gaseous Cr(CO)5(CNMe)⁺, cation of: pentacarbonyl(methyl isocyanide)chromium
functional: ωB97M-V//ωB97X-D3(BJ)
ground-state spin multiplicity: 2

gaseous Ni(OH)(dmamp)⁻, anion of: (1-dimethylamino-2-methyl-2-propoxo)(hydroxo)nickel
functional: ωB97M-V//ωB97X-D3(BJ)
ground-state spin multiplicity: 2

gaseous Co(OC6H5)Cp
functional: ωB97M-V//ωB97X-D3(BJ)
remark: a ground state's spin is unsure
ground-state spin multiplicity: 4

gaseous CoCp(PMe3), name: (cyclopentadienyl)(trimethylphosphine)cobalt
functional: ωB97M-V//ωB97X-D3(BJ)
ground-state spin multiplicity: 3

gaseous Mo(CH3O)Br3
functional: ωB97M-V//ωB97X-D3(BJ)
ground-state spin multiplicity: 3